Calculated properties

ωB97M-V//r2SCAN+rVV10 gives the reaction Hf(hfac)* + F* + Hhfac(g) → Hf(hfac)2* + HF(g) at a top Hf atom (originally bonded to 6 F) on HfF4(100) facet (1.52 nm² slab cell) (remark: not checked against measurements; a state may be metastable; crowded by its periodic images) a reaction energy of the ligand's uptake of -0.16 eV.
RPBE ΔSCF on r2SCAN+rVV10 geometries gives a C atom (bonded to 2 C and S) of intact adsorbed PhSH on Ru(0001), with a quarter layer of O in hcp hollows (2×2) (coverage 0.99 per nm²) (remark: not checked against measurements; at best metastable, as a reacted form is lower) a core-level C 1s binding-energy shift (relative to C bonded to 2 C and S in gaseous PhSH, after adding the adsorbate-free surface's work function) of -1.29 eV.
hybrid DFT (HSE06) predicts that interstitial Mg in 2H-WS2 [P63/mmc] (with the pure elements as reservoirs) (remark: a lower state may be missing; not checked against measurements) has a formation energy with Fermi level in mid gap of 0.77 eV, a most stable charge with Fermi level in mid gap of 2 e, a formation energy with Fermi level at valence band top (charge +2) of -0.82 eV, a formation energy with Fermi level at valence band top (charge +1) of 0.28 eV and a formation energy with Fermi level at valence band top (charge 0) of 1.61 eV.
B3LYP-D4/C-PCM predicts that the second intermediate in the aqueous cleavage of the Si-N bond of SiH2(NH2)-NHSiH3 (a cluster model of hydrogen-rich nitride or polysilazane) by HF2⁻ (3 further explicit waters, etchant at 1 mol/L, associative path; at this point: adduct) has a Si-N distance (bond to the leaving group) of 1.848 Å.
ωB97M-V//ωB97X-D3(BJ) gives SiBr2⁻ formation by gas-phase elimination of atomic I from SiBr2I⁻ (remark: not checked against measurements) a dissociation energy at 0 K of 3.16 eV.
RPBE predicts that Ge [Fd-3m, No. 227] (under [111] uniaxial tensile stress) has a true tensile stress (at 1% tensile strain) of 1.18 GPa, a true tensile stress (at 2.5% tensile strain) of 2.83 GPa, a true tensile stress (at 5% tensile strain) of 5.31 GPa, a true tensile stress (at 7.5% tensile strain) of 7.38 GPa, a true tensile stress (at 10% tensile strain) of 8.93 GPa and a true tensile stress (at 12.5% tensile strain) of 10.0 GPa.
hybrid DFT (HSE06) predicts that W on the Ga site (WGa) in beta-Ga2O3 (Ga site with 6 O ligands, mean bond length 2.00 Å, net spin moment 1 μB when the charge is +2 and 2 μB when it is +1) (remark: the carrier changes its orbital on the way; the host also self-traps holes; such barriers missed their lab check, and real ones can be far lower) has a Marcus capture barrier (hole capture at charge +1) of 0.97 eV.
rev-vdW-DF2 gives the reaction Mo(CO)(NO)* → Mo(CO)* + NO* on Mo(111) (remark: this method puts whole depositions too far uphill) a reaction energy (each species adsorbed separately) of 0.24 eV.
RPBE on r2SCAN+rVV10 geometries predicts that a slab of hexagonal wurtzite AlN(0001) in contact on both sides with the (0001) surface of short-circuited ruthenium electrodes (8 cation planes thick, hcp Ru strained to fit the film, abrupt single-domain model) (remark: the same calculation in HSE06 missed its lab check; sensitive to the k-mesh) has an electron barrier (interface that the polarization points away from) of 2.61 eV, an electron barrier (interface that the polarization points toward) of 2.79 eV, a hole barrier (interface that the polarization points away from) of 1.73 eV and a hole barrier (interface that the polarization points toward) of 1.55 eV.
r2SCAN+rVV10 gives In(acac)3 adsorbed on hydroxylated α-Al2O3(0001), with 15.3 bridging OH per nm² (coverage 0.73 per nm², intact) (remark: not checked against measurements) an adsorption energy (negative if bound) of -1.91 eV.
ωB97M-V//ωB97X-D3(BJ) predicts that the gas-phase dissociative electron attachment e⁻ + n-C4F9 → n-C3F7 + CF2⁻ (parent molecule: nonafluorobutyl radical) (remark: not checked against measurements) has a thermochemical threshold energy at 0 K of 2.00 eV.
ωB97M-V//ωB97X-D3(BJ) predicts that the gas-phase dissociation AlMe2(NiPr2)⁺ → AlMe(NiPr2) + CH3⁺ (remark: not checked against measurements) has a dissociation energy at 0 K of 6.20 eV.
harmonic transition-state theory on optB88-vdW//rev-vdW-DF2 predicts that c-[CH(O)CHCHCHCH]* + O* → c-[CCHCH(O)CHCH]* + OH* on W(110) (remark: the same calculation in rev-vdW-DF2 missed its lab check on barriers) has a log10 of the forward rate constant in s⁻¹ (200 °C, per site at unit coverages) of -3.6, a log10 of the forward rate constant in s⁻¹ (300 °C, per site at unit coverages) of -0.7, a log10 of the forward rate constant in s⁻¹ (400 °C, per site at unit coverages) of 1.4 and a log10 of the backward rate constant in s⁻¹ (300 °C, per site at unit coverages) of 8.7.
r2SCAN+rVV10 gives a free-standing (112) slab of tetragonal (P42/nmc) HfO2 with 8 cation layers (indexing cell 3.6 × 3.6 × 5.2 Å, biaxial strain: -1.5%, adsorbates: none) (remark: not checked against measurements; it may have no barrier to the lower form; only metastable; the k-mesh can miss a band edge) an ionisation energy (mean of both faces) of 6.20 eV, an electron affinity (mean of both faces) of 2.28 eV and a theoretical band gap (counting any surface states) of 3.92 eV.
DFT-PBEsol gives non-polar orthorhombic (Pbcn) Hf0.5Zr0.5O2 with Nb on 12.5% of the cation sites and N on 6.25% of the anion sites (stress-free, one quasi-random Hf14Zr14Nb4O60N4 cell) (remark: not checked against measurements) a shortest edge of the pseudocubic cell of 4.926 Å, a middle edge of the pseudocubic cell of 5.177 Å and a longest edge of the pseudocubic cell of 5.697 Å.
detailed balance with unit sticking on r2SCAN+rVV10//rev-vdW-DF2 gives SiClF3 adsorbed on C49 TiSi2(021) with Si termination (a < c < b setting) (remark: the same calculation in rev-vdW-DF2 missed its lab check on binding energies) a log10 of the desorption rate constant in s⁻¹ (200 °C) of 13.4, a log10 of the desorption rate constant in s⁻¹ (300 °C) of 13.7 and a log10 of the desorption rate constant in s⁻¹ (400 °C) of 13.9.
ωB97M-V//ωB97X-D3(BJ) predicts that the gas-phase ligand exchange NbF5 + SiCl4 → NbClF4 + SiCl3F (remark: not checked against measurements) has an activation enthalpy at 298 K (from separated reactants, singlet path) of 56.8 kJ/mol.
r2SCAN on PBEsol geometries predicts that antisite disorder in Al5W [P6322] (long-range order parameter -0.01, where 1 is ordered and 0 random) (remark: a cell changed shape, which a film might not allow) has a rough share of the projected density of states at the Fermi level (on Al) of 30 % and a rough share of the projected density of states at the Fermi level (on W) of 70 %.
PBE0-D3(BJ)//ωB97X-D3(BJ) predicts that the gas-phase ion-pair formation e⁻ + SiMe2(SiMe3) → SiMe(SiMe3)⁺ + CH3⁻ + e⁻ (remark: not checked against measurements) has a thermochemical threshold energy at 0 K of 9.96 eV.
DFT (r2SCAN) predicts that a free-standing (111) slab, 1.27 nm thick, of CoSi [P2_13, No. 198] (20-atomic-layer film with inequivalent surfaces, Co termination on top, cleaved 0.71 Å above the next Si plane, at 300 K, current parallel to [10-1], atomic-sphere projection) (remark: magnetic here, unlike the bulk, perhaps spuriously; functionals differ widely on its moments) has a share of the ballistic conductance (layer 13 from the top, Co) of 4.0 %, a share of the ballistic conductance (layer 14 from the top, Si) of 1.0 %, a share of the ballistic conductance (layer 15 from the top, Co) of 13.9 %, a share of the ballistic conductance (layer 16 from the top, Si) of 0.8 %, a share of the ballistic conductance (layer 17 from the top, Co) of 3.6 % and a share of the ballistic conductance (layer 18 from the top, Si) of 2.1 %.
scalar-relativistic ωB97M-V predicts that a two-atom system of uncharged C and O in free space (for the lowest-energy unrestricted determinant found) (remark: unlike r2SCAN's) has a net number of unpaired spins (0.05 Å apart) of 0.00, a net number of unpaired spins (0.25 Å apart) of 0.00 and a net number of unpaired spins (0.3 Å apart) of 0.00.
RPBE predicts that pseudomorphic Au on Nb(100) (remark: the same calculation in r2SCAN+rVV10 missed its lab check on wetting) has an energy per atom to add monolayer 1 from the unstrained bulk metal (negative if it wets) of -1.10 eV, an energy per atom to add monolayer 2 from the unstrained bulk metal of -0.19 eV, an energy per atom to add monolayer 3 from the unstrained bulk metal of 0.10 eV, a change in surface energy from the first monolayer, against the bulk metal of -1.59 J/m², a binding energy per atom of the first monolayer against free atoms (positive if bound) of 3.56 eV and an energy per atom to bury the first monolayer under the substrate's top layer of 1.63 eV.
HSE06 + Boltzmann transport with a constant mean free path gives LuNiGa [Pnma, No. 62] (r2SCAN-relaxed structure, b < a < c) (remark: the same calculation in r2SCAN missed its lab check; so anisotropic that a polycrystal's value can lie far from the mean) an ordinary weak-field Hall coefficient at 295 K (negative if electron-like) (field along a) of -1.69 ×10⁻¹⁰ m³/C, an ordinary weak-field Hall coefficient at 295 K (negative if electron-like) (field along b) of -4.25 ×10⁻¹⁰ m³/C, an ordinary weak-field Hall coefficient at 295 K (negative if electron-like) (field along c) of -0.843 ×10⁻¹⁰ m³/C and an ordinary weak-field Hall coefficient at 295 K (negative if electron-like) (averaged over directions) of -2.26 ×10⁻¹⁰ m³/C.
DD-RSH-CAM predicts that Sc on the Nb site (ScNb) in zeta-Nb2O5 (remark: less sure for a partly filled d or f shell) has a transition level above valence band (0/-1) of 1.56 eV, a transition level below conduction band (0/-1) of 3.40 eV, a transition level above valence band (-1/-2) of 2.05 eV and a transition level below conduction band (-1/-2) of 2.92 eV.